DFT results

r²SCAN+rVV10 gives CsTbCdSe3 in Cmcm a B0 of 27 GPa.